Simulation summary

* cleavage of the Si–O bond in Si(OH)F₂-OH by HF in combination with HCl, in aqueous solution, 3 extra explicit H2O, [preassociated etchant] = 1 M, associative mechanism: ωB97M-V/SMD//B3LYP-D4 (remark: this method missed its lab check) ΔG(separated reactants → product complex) at 25 °C 0.8 kJ mol⁻¹
* cleavage of the B-N bond of the cluster B(NH₂)(OH)-NHB(NH₂)₂ (BN model) by water with H₃PO₄ participating, in aqueous media, with 3 extra explicit water molecules and 1 M etchant, via an associative route: PBE0-D3(BJ)/SMD//B3LYP-D4 (remark: this method missed its lab check) ΔG(separated reactants → product complex) at 25 °C -58.8 kJ mol⁻¹
* aqueous-phase reaction of OH⁻ with Ge(GeH₃)(OH)₂-GeH₃ (Ge cluster model) that breaks the Ge-Ge bond, 1 further explicit water, etchant at 1 mol/L, associative path: ωB97M-V/C-PCM//B3LYP-D4 (remark: this method missed its lab check; with so few waters the separated reactants lie too high, so the etchant seems too reactive) ΔG(separated reactants → product complex) at 25 °C -19.1 kJ mol⁻¹
* Si-N bond breaking by H2O (NH₃-assisted, aqueous, Si3N4 cluster model Si(NHSiH₃)F₂-NHSiH₃), with 3 extra explicit water molecules and 1 M etchant, via an associative route: ωB97M-V/C-PCM//B3LYP-D4 (remark: this method missed its lab check) ΔG(separated reactants → product complex) at 25 °C -39.4 kJ mol⁻¹
* the aqueous cleavage of the Nb-N bond of NbO(OH)2-NHNbO(OH)2 (a cluster model of the oxidised surface of a nitride of Nb) by H3PO4, 3 further explicit waters, etchant at 1 mol/L, a path on which the metal first binds the new group: ωB97M-V/C-PCM//B3LYP-D4 (remark: this method missed its lab check; includes the metal's uptake of water; the metal may hold too few waters; forms with a further bridge, which can be much lower, were left out) ΔG(separated reactants → product complex) at 25 °C -175.0 kJ mol⁻¹
* attack of H₂O₂ on the oxidized zirconium nitride surface model ZrF₃-NHZr(OH)₃ in water that cleaves Zr–N and leaves O–O intact, 1 M etchant, 3 more waters treated explicitly, bond from the metal to the incoming group forms first: r²SCAN-D4/SMD//B3LYP-D4 (remark: this method missed its lab check; includes the metal's uptake of water; the metal may hold too few waters; forms with a further bridge, which can be much lower, were left out) ΔG(separated reactants → product complex) at 25 °C -247.1 kJ mol⁻¹
* the aqueous cleavage of the Si-O bond of Si(OH)F2-OH by H2F3⁻, 3 further explicit waters, etchant at 1 mol/L, associative path: LC-ωPBE-D3(BJ)/SMD//B3LYP-D4 (remark: this method missed its lab check) ΔG(separated reactants → product complex) at 25 °C -46.4 kJ mol⁻¹
* the aqueous cleavage of the Hf-O bond of Hf(OH)3-OHf(OH)3 (a cluster model of HfO2) by HF, 4 further explicit waters, etchant at 1 mol/L, a path on which the metal first binds the new group: ωB97M-V/SMD//B3LYP-D4 (remark: this method missed its lab check; includes the metal's uptake of water; the metal may hold too few waters; forms with a further bridge, which can be much lower, were left out) ΔG(separated reactants → product complex) at 25 °C -143.3 kJ mol⁻¹
* aqueous cleavage of the Si-Si bond of SiF3-SiH2CH3 (a cluster model of carbon-doped silicon) by water, associative pathway in pure water, 3 extra explicit H2O: DLPNO-CCSD(T)/CBS//B3LYP-D4 plus ωB97M-V/SMD solvation (remark: this method missed its lab check; a structure keeps a stray imaginary mode) ΔG(separated reactants → product complex) at 25 °C -86.5 kJ mol⁻¹
* Al–O bond cleavage in the Al silicate cluster model [Al(OH)₃-OSi(OH)₃]⁻ by HF₂⁻ in aqueous solution, 1 M etchant, 3 more waters treated explicitly, bond from the metal to the incoming group forms first: r²SCAN-D4/SMD//B3LYP-D4 (remark: this method missed its lab check; continuum solvation is poor at so high a charge; includes the metal's uptake of water; the metal may hold too few waters; forms with a further bridge, which can be much lower, were left out) ΔG(separated reactants → product complex) at 25 °C -26.5 kJ mol⁻¹
* aqueous cleavage of the Ge-O bond of Ge(OH)3-OSiH3 (a cluster model of SiGe's oxide) by oxalic acid, with 3 extra explicit water molecules and 1 M etchant, via an associative route: LC-ωPBE-D3(BJ)/SMD//B3LYP-D4 (remark: this method missed its lab check) ΔG(separated reactants → product complex) at 25 °C 22.2 kJ mol⁻¹
* Si-O bond-breaking step in wet etching of SiO₂ (modeled by the SiF₃-OSi(OH)₃ cluster) by liquid water, associative pathway in pure water, 6 extra explicit H2O: PBE0-D3(BJ)/SMD//B3LYP-D4 (remark: this method missed its lab check) ΔG(separated reactants → product complex) at 25 °C -0.7 kJ mol⁻¹
* Si–O bond cleavage in SiF₃-OSi(OH)₃ (a cluster model of SiO₂) by HF in aqueous solution, with 2 extra explicit water molecules and 1 M etchant, via an associative route: PBE0-D3(BJ)/SMD//B3LYP-D4 (remark: this method missed its lab check) ΔG(separated reactants → product complex) at 25 °C 16.1 kJ mol⁻¹
* H₃O⁺-assisted Ge–O cleavage by aqueous HF in Ge(OH)F₂-OSiH₃ (a cluster model of oxidized SiGe), 3 extra explicit H2O, [preassociated etchant] = 1 M, associative mechanism: ωB97M-V/C-PCM//B3LYP-D4 (remark: this method missed its lab check) ΔG(separated reactants → product complex) at 25 °C -16.8 kJ mol⁻¹
* the aqueous cleavage of the Si-N bond of Si(NH2)2(OH)-NHSiH3 (a cluster model of silicon nitride) by HF, 1 further explicit water, etchant at 1 mol/L, associative path: LC-ωPBE-D3(BJ)/SMD//B3LYP-D4 (remark: this method missed its lab check) ΔG(separated reactants → product complex) at 25 °C -73.9 kJ mol⁻¹
* Al–N bond cleavage in AlCl₂(H₂O)-NH₂ (a cluster model of AlN) by H₃PO₄ in aqueous solution, 1 M etchant, 3 more waters treated explicitly, bond from the metal to the incoming group forms first: LC-ωPBE-D3(BJ)/SMD//B3LYP-D4 (remark: this method missed its lab check; includes the metal's uptake of water; the metal may hold too few waters) ΔG(separated reactants → product complex) at 25 °C -48.1 kJ mol⁻¹
* aqueous Al-N scission with HF₂⁻ as the etching species (Al(OH)₂(H₂O)-NHAl(OH)₂(H₂O) cluster for AlN), 1 M etchant, 3 more waters treated explicitly, bond from the metal to the incoming group forms first: ωB97M-V/SMD//B3LYP-D4 (remark: this method missed its lab check; includes the metal's uptake of water; the metal may hold too few waters; forms with a further bridge, which can be much lower, were left out) ΔG(separated reactants → product complex) at 25 °C -118.1 kJ mol⁻¹
* aqueous H₂O₂ oxidation, with HCl participating, of the Ge–Si bond in a cluster mimicking SiGe (GeH(SiH₃)(OH)-SiH₃), microsolvated by 3 additional waters, 1 M etchant with its components preassociated, oxidation via a stepwise route: ωB97M-V/C-PCM//B3LYP-D4 (remark: this method missed its lab check) ΔG(separated reactants → product complex) at 25 °C -451.2 kJ mol⁻¹
* OH⁻-induced rupture of the Ge–Ge bond in the model germanium cluster Ge(OH)₃-GeH₃ in water with N(CH₃)₄⁺ present, 3 extra explicit H2O, [preassociated etchant] = 1 M, associative mechanism: r²SCAN-D4/SMD//B3LYP-D4 (remark: this method missed its lab check) ΔG(separated reactants → product complex) at 25 °C -6.1 kJ mol⁻¹
* the aqueous cleavage of the In-O bond of In(OH)2(H2O)-OSi(OH)3 (a cluster model of a silicate of In) by OH⁻, 3 further explicit waters, etchant at 1 mol/L, hydrolysis: r²SCAN-D4/SMD//B3LYP-D4 (remark: this method missed its lab check; includes the metal's uptake of water; the metal may hold too few waters; forms with a further bridge, which can be much lower, were left out) ΔG(separated reactants → product complex) at 25 °C -61.2 kJ mol⁻¹
* Si–O bond cleavage in SiF₃-OSiH₃ (a cluster model of SiO₂) by HF in aqueous solution, with 2 extra explicit water molecules and 1 M etchant, via an associative route: PBE0-D3(BJ)/SMD//B3LYP-D4 (remark: this method missed its lab check) ΔG(separated reactants → product complex) at 25 °C 22.4 kJ mol⁻¹
* Si-N bond-breaking reaction in wet etching of silicon nitride (modeled as a Si(NH₂)₂(OH)-NH₂ cluster) by aqueous OH⁻ with N(CH₃)₄⁺, 3 extra explicit H2O, [preassociated etchant] = 1 M, associative mechanism: r²SCAN-D4/SMD//B3LYP-D4 (remark: this method missed its lab check) ΔG(separated reactants → product complex) at 25 °C -56.5 kJ mol⁻¹
* Si–Ge bond cleavage in Si(GeH₃)(OH)₂-GeH₃ (a cluster model of SiGe) by HF in aqueous solution, with 6 extra explicit water molecules and 1 M etchant, via an associative route: r²SCAN-D4/SMD//B3LYP-D4 (remark: this method missed its lab check) ΔG(separated reactants → product complex) at 25 °C -91.7 kJ mol⁻¹
* Sc-N bond-breaking step in wet etching of ScN (modeled by the Sc(OH)₂(H₂O)-NHSc(OH)₂(H₂O) cluster) by liquid water, hydrolysis in pure H₂O, 3 explicit waters in addition to the reactants: LC-ωPBE-D3(BJ)/SMD//B3LYP-D4 (remark: this method missed its lab check; includes the metal's uptake of water; the metal may hold too few waters; forms with a further bridge, which can be much lower, were left out) ΔG(separated reactants → product complex) at 25 °C -120.9 kJ mol⁻¹
* Al–As bond cleavage in Al(OH)₂(H₂O)-AsH₂ (a cluster model of AlAs) by HF in aqueous solution, 1 M etchant, 3 more waters treated explicitly, bond from the metal to the incoming group forms first: r²SCAN-D4/SMD//B3LYP-D4 (remark: this method missed its lab check; includes the metal's uptake of water; the metal may hold too few waters) ΔG(separated reactants → product complex) at 25 °C -118.6 kJ mol⁻¹
* the aqueous cleavage of the Si-Ge bond of SiH2(GeH3)-GeH3 (a cluster model of SiGe) by F⁻, 2 further explicit waters, etchant at 1 mol/L, associative path: ωB97M-V/C-PCM//B3LYP-D4 (remark: this method missed its lab check) ΔG(separated reactants → product complex) at 25 °C -34.6 kJ mol⁻¹
* Ge-O bond-breaking step in wet etching of GeO₂ (modeled by the Ge(OH)₃-OGe(OH)₃ cluster) by liquid water, associative pathway in pure water, 6 extra explicit H2O: PBE0-D3(BJ)/SMD//B3LYP-D4 (remark: this method missed its lab check) ΔG(separated reactants → product complex) at 25 °C 0.2 kJ mol⁻¹
* Si-N bond breaking by acid hydrolysis (H₃O⁺ in water, Si3N4 cluster model SiF₃-NHSiH₃), 1 further explicit water, etchant at 1 mol/L, associative path: ωB97M-V/SMD//B3LYP-D4 (remark: this method missed its lab check; with so few waters the separated reactants lie too high, so the etchant seems too reactive) ΔG(separated reactants → product complex) at 25 °C -43.8 kJ mol⁻¹
* the aqueous cleavage of the Ti-O bond of Ti(OH)3-OTi(OH)3 (a cluster model of TiO2) by HF2⁻, 2 further explicit waters, etchant at 1 mol/L, a path on which the metal first binds the new group: r²SCAN-D4/SMD//B3LYP-D4 (remark: this method missed its lab check; includes the metal's uptake of water; the metal may hold too few waters; forms with a further bridge, which can be much lower, were left out) ΔG(separated reactants → product complex) at 25 °C -30.9 kJ mol⁻¹
* hydrolysis of SiF₃–OSiH₃ (a cluster mimicking SiO₂) at the Si–O bond promoted by H₂SO₄(aq), 3 extra explicit H2O, [preassociated etchant] = 1 M, associative mechanism: ωB97M-V/C-PCM//B3LYP-D4 (remark: this method missed its lab check) ΔG(separated reactants → product complex) at 25 °C 34.7 kJ mol⁻¹
* aqueous-phase peracetic acid oxidation of the Si-Ge bond in a Si(GeH₃)(SiH₃)(OH)-GeH₃ cluster representing SiGe, multistep oxidation in 1 M etchant with 3 extra explicit solvent waters: ωB97M-V/C-PCM//B3LYP-D4 (remark: this method missed its lab check; a structure keeps a stray imaginary mode) ΔG(separated reactants → product complex) at 25 °C -427.1 kJ mol⁻¹
* water-induced phosphorus–oxygen bond rupture in a cluster model of P2O5–SiO2 glass, PO(OH)₂-OSi(OH)₃, in aqueous media, associative pathway in pure water, 3 extra explicit H2O: ωB97M-V/SMD//B3LYP-D4 (remark: this method missed its lab check) ΔG(separated reactants → product complex) at 25 °C -13.2 kJ mol⁻¹